DFT results

Calculations on the (001) surface plane of KTlGa2S4 (potassium thallium gallium sulfide) (space group C2/c, #15) with DFT-r2SCAN yield an ionization energy of 5.82 eV.